DFT results

[MACE-MPA-0 (machine-learned potential)] Sc5Sb4O (Immm, orthorhombic): formation energy = -1.12 eV per atom